First-principles data

formula & symmetry & method & average volume per atom [Å³/atom] \\
\hline
Sc₄AlN₅ & No. 166 & DFT (PBEsol) & 11 \\